Simulation summary

alpha-cristobalite SiO₂(101) bearing 4.9 × 10¹⁴ F atoms/cm², after subsequent adsorption of 1.2 × 10¹⁴ HF molecules/cm², reaction HF(g) → HF(surface, split or whole), 1.63 nm² surface cell
functional: rev-vdW-DF2//r2SCAN+rVV10
remark: not checked against measurements; a rebuilt layer, which a real surface needn't reach
mean reaction energy (from zero up to this coverage): -0.39 eV
mean reaction energy (from 0.6 per nm² up to this coverage): -0.39 eV

uncovered (110) face of molybdenum, surface Mo atom (bonded to 10 Mo, and to C of the adsorbate; level with the adsorbate-free surface's top heavy atom) beside intact adsorbed Mo(C6H6)2, surface coverage 0.89 nm⁻²
functional: RPBE ΔSCF on r2SCAN+rVV10 geometries
remark: its lab check passed, but had no case like this; partly dissociated, with a bond stretched by over 18%; at best metastable, as a reacted form is lower
core-level Mo 3d5/2 binding energy (from the Fermi level, calibrated to one measured line): 227.75 eV
core-level Mo 3d5/2 binding-energy shift (relative to the substrate's own line): -0.15 eV

formation of Mo(HF)(NH)F₄* from Mo(NH₂)F₅* on the Mo/N-terminated (001) surface of β-Mo₂N
functional: RPBE//rev-vdW-DF2
remark: only an estimate, as no saddle converged; further bonds break past the saddle; the top lies below the separated reactants or products
activation barrier from the adsorbed reactant: 0.85 eV

amorphous InGaZnO4 of low density (5.24 g/cm³), O atom (bonded to 1 In and 3 Zn at 1.96 to 2.14 Å), defect-free, quenched sample 4
functional: r2SCAN
remark: such values missed their lab check; a learned potential made the glass
quadrupole coupling C_Q of ¹⁷O: 2.26 MHz
field-gradient asymmetry η: 0.88

orthorhombic Ta₃I₇ (space group #64)
functional: rev-vdW-DF2
remark: not checked against measurements
formation energy (from solid Ta and I₂ gas): -0.74 eV per atom

CH₄* → CH₃* + H* on Ru(0001) already carrying 5.9 × 10¹⁴ I adatoms/cm², surface cell area 1.02 nm²
functional: harmonic transition-state theory on RPBE//rev-vdW-DF2
log10 of the backward rate constant in s⁻¹ (300 °C, per site at unit coverages): 9.6
log10 of the reaction probability per collision from the gas (300 °C, if the layer doesn't block it): -13.0

CH₃C(CH₃)(O)N* dissociation to CH₃C(CH₃)N* + O* at the (111) surface of copper
functional: harmonic transition-state theory on optB88-vdW//rev-vdW-DF2
remark: the same calculation in rev-vdW-DF2 missed its lab check on barriers
log10 of the forward rate constant in s⁻¹ (200 °C): 11.5
log10 of the forward rate constant in s⁻¹ (300 °C): 11.9
log10 of the forward rate constant in s⁻¹ (400 °C): 12.1
log10 of the backward rate constant in s⁻¹ (300 °C, per site at unit coverages): 4.7

wurtzite zinc(II) oxide, pair made of a S dopant on an O site and the Zn self-interstitial, charge +2, atom: O with 5 Zn at 2.01 to 2.13 Å, 2.0 Å from the defect
functional: HSE06 ΔSCF on r2SCAN geometries
remark: such values missed their lab check
core-level O 1s binding-energy shift (relative to the perfect crystal): 1.27 eV

splitting of chemisorbed CNH into adsorbed CN and a hydrogen adatom on Al-terminated Al₃Ti(110)
functional: rev-vdW-DF2
remark: not checked against measurements
reaction energy (each species adsorbed separately): -0.10 eV

SiGe:In (F-43m, N_In = 8.7×10²⁰ cm⁻³, 3.7% of Ge sites), non-SOC calculation, ordered alloy host at its undoped r2SCAN lattice constants, periodic neutral impurity array
functional: HSE06 on r2SCAN geometries
remark: this method missed its lab check
computed change in the band gap (undoped host with as many holes in jellium): -0.012 eV
optical effective mass (undoped host with as many holes in jellium): 0.326 m_e
unscreened plasma energy (undoped host with as many holes in jellium): 1.92 eV

free-standing (110) slab of monoclinic (P21/c) HfO₂ with 8 cation layers, 2 O removed per 38 Å² of each surface, with 2 F added in place of each
functional: r2SCAN+rVV10
remark: not checked against measurements
mean cation Bader charge in cation layer 1 (counted from the surface, mean of both faces): 2.68 e
mean cation Bader charge in cation layer 2 (counted from the surface, mean of both faces): 2.67 e
mean cation Bader charge in cation layer 3 (counted from the surface, mean of both faces): 2.66 e
mean cation Bader charge in cation layer 4 (counted from the surface, mean of both faces): 2.65 e

diamond cubic silicon, Al interstitial, charge +1, Td symmetry, atom: the defect's Al, with 10 Si as neighbours
functional: RPBE at r2SCAN's lattice
single-atom (Einstein) wavenumber (stiffest axis, with all other atoms held, 64-site cell, one k-point): 286 cm-1

isolated system of one neutral phosphorus atom and one neutral potassium atom, b = 0 trajectory on the lowest electronic state found, as a function of relative translational energy
functional: scalar-relativistic Hartree-Fock
remark: not checked against measurements
distance of closest approach (at 1 eV): 2.351 Å
distance of closest approach (at 3 eV): 2.081 Å
distance of closest approach (at 10 eV): 1.597 Å
distance of closest approach (at 30 eV): 1.264 Å
distance of closest approach (at 100 eV): 0.969 Å
distance of closest approach (at 300 eV): 0.683 Å

cubic Ge (germanium) (space group #227), Te solute atom at an Ge lattice site, coherent TB on (111),, charge state 0, relative to its bulk site
functional: HSE06 on r2SCAN geometries (VASP)
remark: not checked against measurements; the reference site may not be converged; the charge may not stay on the guest; a lower structure may be missing
site energy (1.2 Å from the fault's middle, in hexagonal stacking): -0.114 eV
site energy (2.1 Å from the fault's middle, in cubic stacking): -0.402 eV

the reaction CH3NC* → CH2NC* + H* on Co/Si-terminated CoSi(100)
functional: harmonic transition-state theory on RPBE//rev-vdW-DF2
log10 of the forward rate constant in s⁻¹ (200 °C): -2.8
log10 of the forward rate constant in s⁻¹ (300 °C): -0.4
log10 of the forward rate constant in s⁻¹ (400 °C): 1.3
log10 of the backward rate constant in s⁻¹ (300 °C, per site at unit coverages): 9.0

gaseous TaF5(AsH3), name: (arsine)pentafluorotantalum
functional: PBE0-D3(BJ)//ωB97X-D3(BJ)
remark: not checked against measurements
vertical ionization energy: 11.59 eV
adiabatic ionization energy (the cation is in loosely held pieces): 9.60 eV
vertical electron affinity: 0.35 eV
adiabatic electron affinity: 0.85 eV
anion vertical detachment energy: 1.68 eV

uncovered (111) face of platinum, C atom (in C5MoO5; bonded to O and Mo, and to Pt of the surface; one of 3 alike) of the adsorbed product of the step Mo(CO)6 → Mo(CO)5* + CO*, surface coverage 0.94 nm⁻²
functional: PBEsol ΔSCF on r2SCAN+rVV10 geometries
remark: not checked against measurements; the program warned about the relaxation's electronic state; the product may have lower forms
core-level C 1s binding-energy shift (relative to C bonded to O and Mo in gaseous hexacarbonylmolybdenum, after adding the adsorbate-free surface's work function): -2.04 eV

gaseous S(NH2)2⁺, doublet, cation of: diamidosulfur
functional: ωB97X-D3(BJ)
S-N distance (center to ligand): 1.610 Å
N-S-N angle: 101 degrees

isolated system of one neutral molybdenum atom and one neutral iodine atom, different orbitals for different spins, lowest state found
functional: scalar-relativistic PBE0
remark: unlike r2SCAN's
net number of unpaired spins (1.6 Å apart): 3

gaseous RuF5⁻, quintet, anion of: ruthenium pentafluoride
functional: B2GP-PLYP-D3(BJ)//ωB97X-D3(BJ)
remark: the singlet is spin-contaminated, so the true gap may differ much; a ground state's spin is unsure
electronic energy of the singlet relative to the quintet: 0.58 eV

an isolated pair of neutral Ag and Bi atoms, lowest electronic state found, relative to the separate atoms
functional: scalar-relativistic CCSD(T)
remark: not checked against measurements; lacks spin-orbit coupling, which matters here
interaction energy (1.2 Å apart): 142.9 eV
interaction energy (1.3 Å apart): 92.58 eV
interaction energy (1.4 Å apart): 59.75 eV
interaction energy (1.5 Å apart): 38.21 eV
interaction energy (1.6 Å apart): 24.23 eV
interaction energy (1.8 Å apart): 9.117 eV

2nd intermediate in Si-N cleavage with OH⁻(aq) as the etching species and the Si(NH₂)₃-N(CH₃)₂ cluster standing in for SiCN, 3 further explicit waters, etchant at 1 mol/L, associative path; at this point: adduct
functional: ωB97M-V/SMD//B3LYP-D4
Si-N Wiberg bond order (bond to the leaving group): 0.33
intrinsic atomic orbital charge on the central Si: 1.71 e
intrinsic atomic orbital charge on the leaving N: -0.49 e
Si-O Wiberg bond order (new bond): 0.58

an intermediate of the gas-phase oxidative addition Rh(CH2CHCH2)(CO)2 + H2 → RhH2(CH2CHCH2)(CO)2, singlet, with both the old and the new bonds
functional: PBE0-D3(BJ)//ωB97X-D3(BJ)
remark: not checked against measurements
enthalpy at 298 K relative to the separated reactants: 41.3 kJ/mol

aqueous cleavage of the Al-O bond of [Al(OH)3-OSi(OH)3]⁻ (a cluster model of a silicate of Al) by water, hydrolysis pathway, in pure water, 3 extra water molecules treated explicitly
functional: ωB97M-V/SMD//B3LYP-D4
remark: this method missed its lab check; includes the metal's uptake of water; the metal may hold too few waters; forms with a further bridge, which can be much lower, were left out
Gibbs energy of the reactant complex relative to the separated reactants (25 °C): -0.2 kJ/mol
Gibbs energy of the transition state relative to the separated reactants (Al-O breaks and 2 H transfers, 25 °C): 72.9 kJ/mol
Gibbs energy of the product complex relative to the separated reactants (25 °C): 18.3 kJ/mol

Pca2₁ Hf₀.₅Zr₀.₅O₂ with 6.25% Ca on cation sites, compensated by vacancies on 3.12% of O sites, (001) film, equibiaxial strain -2%, one SQS realization, cell contents Hf₁₅Zr₁₅Ca₂O₆₂
functional: r2SCAN+rVV10
effective coordination number of Ca: 5.8
mean bond length of Ca: 2.289 Å
effective coordination number of Hf: 6.6
mean bond length of Hf: 2.110 Å
effective coordination number of Zr: 6.6
mean bond length of Zr: 2.125 Å

PhSH adsorbed on amorphous Al2O3 with 7.2 OH per nm², associative (non-dissociative) adsorption at 0.90 nm⁻²
functional: rev-vdW-DF2//r2SCAN+rVV10
remark: not checked against measurements; one small patch, and a learned potential made the glass; the surface is metastable, as it has a lower form
adsorption energy (negative if bound): -0.97 eV

SiCl₄ on pristine cubic (bixbyite) In₂O₃(111), associative (non-dissociative) adsorption at 0.56 nm⁻²
functional: RPA+rSE@PBEsol//r2SCAN+rVV10
remark: not checked against measurements; at best metastable, as a reacted form is lower in r2SCAN+rVV10
adsorption energy (negative if bound): -0.69 eV

the reaction CHCHC* → CCHC* + H* on Rh(111) precovered with 7.9 O per nm², 1.01 nm² cell
functional: harmonic transition-state theory on r2SCAN+rVV10//rev-vdW-DF2
remark: the same calculation in rev-vdW-DF2 missed its lab check on clean surfaces' barriers; the layer rearranges into a higher form than its reference, and a lower one may exist; the search may have missed a lower arrangement of the layer; the slab's lower magnetic state isn't used
log10 of the forward rate constant in s⁻¹ (200 °C): 3.4
log10 of the forward rate constant in s⁻¹ (300 °C): 5.1
log10 of the forward rate constant in s⁻¹ (400 °C): 6.3
log10 of the backward rate constant in s⁻¹ (300 °C, per site at unit coverages): 9.2

amorphous In-Ga-Zn oxide (In:Ga:Zn = 1:3:2), H atom (neighbours Ga at 1.69 Å (which has 3 O), In at 1.99 Å (4 O); nearest O at 2.69 and 2.77 Å) at an O vacancy holding two H (charge +2; as one H on metal and a hydroxyl; the missing O was bonded to 2 In, 1 Ga and 1 Zn; nearest metals Ga at 1.7 Å, In at 2.2 Å, Zn at 2.6 Å, In at 2.7 Å and Ga at 3.7 Å)
functional: r2SCAN
remark: such values missed their lab check, which had only other elements; a learned potential made the glass
quadrupole coupling C_Q of ²H: 0.062 MHz
field-gradient asymmetry η: 0.31

amorphous In-Ga-Zn-O (In:Ga:Zn = 2:3:1), In atom (neighbours O at 2.10, 2.14, 2.14, 2.19, 2.24 and 2.47 Å; nearest metal Zn at 3.01 Å; 4.21 Å from the defect) at an O vacancy (charge +1; the missing O was bonded to 1 In, 1 Ga and 1 Zn; nearest metals In at 1.9 Å, Zn at 2.3 Å, Ga at 2.6 Å, In at 3.0 Å and In at 3.2 Å)
functional: r2SCAN
remark: not checked against measurements; a learned potential made the glass; this method's Ga and In couplings were 30 to 70% too small in two measured radicals; the isotropic part lacks core polarization; this form is never the stable one in HSE06
isotropic ¹¹⁵In hyperfine coupling: 81.0 MHz
principal ¹¹⁵In hyperfine value (smallest in size): 80.4 MHz
principal ¹¹⁵In hyperfine value (middle in size): 80.6 MHz
principal ¹¹⁵In hyperfine value (largest in size): 82.0 MHz

amorphous In-Zn oxide (In:Zn = 1:3), O atom (bonded to 4 Zn; 2.86 Å from the defect) at interstitial H (charge -1; as H on metal; nearest metals Zn at 1.7 Å, Zn at 1.8 Å, In at 2.7 Å, Zn at 2.7 Å and Zn at 2.9 Å)
functional: LAK on r2SCAN geometries
remark: such values missed their lab check; a learned potential made the glass; usually not the lowest form at this charge; the sign means little, as η is near 1
quadrupole coupling C_Q of ¹⁷O: -2.16 MHz

the gas-phase reaction SnMe2(NH2)2 → SnMe(NH2)2 + Me
functional: ωB97M(2)//PBE0-D3(BJ)
bond dissociation enthalpy at 298 K: 285.2 kJ/mol